DFT results

Compound, Space group, System, Theory, Remark, E_f [eV]
ordered Mg0.5Zn0.5S, Pna2_1, "neutral point defect V_S (site 2 of 2), supercell size: 32 atoms, reference: pure elements", r²SCAN+D3(BJ), -, 4.5
Ga6Ag5Mg, C2/m, "neutral point defect V_Ga (site 2 of 2), supercell size: 36 atoms, reference: pure elements", PET-OMAD-S (machine-learned potential), -, 0.4
AuPd4Ba2Sb3, P-4m2, "neutral point defect V_Pd (site 1 of 3), supercell size: 30 atoms, reference: pure elements", vdW-DF2, doubtful: it includes the strain energy of another functional's geometry, 0.3
ordered Sc4.5Al1.5N, P-3m1, "neutral point defect V_N, supercell size: 28 atoms, reference: pure elements", HSE06, doubtful: it includes the strain energy of another functional's geometry, 4.8
CrMoNb2N4, C2/m, "neutral point defect N_i, supercell size: 32 atoms, reference: pure elements", PBEsol, doubtful: the cell isn't fully relaxed, 2.8
InCu2Ca5, Fmmm, "neutral point defect V_Ca (9-fold site), supercell size: 32 atoms, reference: pure elements", vdW-DF2, doubtful: it includes the strain energy of another functional's geometry, 1.1
Rh6SrGe3Si, P-6m2, "neutral point defect Ge_Rh (12-fold site), supercell size: 33 atoms, reference: pure elements", PET-OMat-S (machine-learned potential), -, 1.3
ordered PbS0.375Se0.125Te0.5, R-3m, "neutral point defect Se_S, supercell size: 32 atoms, reference: pure elements", LDA, doubtful: it includes the strain energy of another functional's geometry, 0.0
La2Cl5At, Pm, "neutral point defect Cl_At, supercell size: 32 atoms, reference: pure elements", r²SCAN+D3(BJ)-ATM, doubtful: it includes the strain energy of another functional's geometry, -1.3
Ni2Y2O7, Fd-3m, "neutral point defect O_i, supercell size: 44 atoms, reference: pure elements", PBEsol, -, 1.7
CdAt2, -, "neutral Cd vacancy in a sheet, 36-atom cell, At-rich", PBEsol, doubtful, 1.1
Ga2Ru3Mg3B, P-62m, "neutral point defect Mg_Ru, supercell size: 27 atoms, reference: pure elements", rMS-RPBEl, doubtful: it includes the strain energy of another functional's geometry, 0.8